rev-vdW-DF2 gives the band of the C-H stretch of CH3 bonded to Si (the higher in wavenumber of 2 such; one mode per cell) at the reacting site after the step SiMe3(NMe2) → SiMe3* + NMe2* on pristine β-Si3N4(0001) (1.5 nm² per periodic cell) (remark: the product may have lower forms) an average length of the bonds undergoing the stretching vibration of 1.098 Å.